DFT results

## CdAlBiTe(01-18) in R3m
r²SCAN+rVV10 results
surface energy per unit area: 0.48 J m-2

## AcVO₄ in I4₁/amd
r²SCAN+U results
net spin moment: 0.00 Bohr magnetons per atom